{"formula": "NaY2ScS4", "sg": "C2/m", "case": "uniaxial [010] strain of -3%", "xc": "DFT (PBE)", "largest Na–ligand distance in the first coordination shell [Å]": 2.766, "mean transverse normal strain [%]": 0.846}
{"formula": "Na8Ti3SnO12", "sg": "C2", "case": "at 8 GPa", "xc": "DFT (PBEsol)", "largest Na–ligand distance in the first coordination shell [Å]": 2.459, "dilatation ΔV/V [%]": -6.885}
{"formula": "sodium lanthanum titanate", "sg": "Amm2", "case": "+1.2% equibiaxial strain in (010)", "xc": "DFT (PBEsol)", "largest Na–ligand distance in the first coordination shell [Å]": 2.885, "strain along the (010) plane normal [%]": -0.895}